Computed values

Si (elemental silicon), interstitial Tc (Tc_{i}), charge -1, spin 1, about Td symmetry, nucleus: Tc with 10 Si at 2.44 to 2.72 Å, part of the defect and with the most spin | DD-PBE0 on HSE06 geometries (remark: not checked against measurements; sensitive to the k-mesh) | quadrupole coupling eQVzz/h of ⁹⁹Tc: 0.00 MHz